DFT results

Calculations on a rock-salt MgO supercell with 8 of its 16 Mg atoms replaced by Be (lowest-energy configuration found, zero stress) with HSE06 on r2SCAN+rVV10 geometries (remark: not checked against measurements; the rock-salt cell is probably only metastable; the rock-salt cell is far from its ideal form) yield a total energy referenced to 0.5 NaCl-type MgO plus 0.5 wurtzite-type BeO of 273.8 meV per formula unit.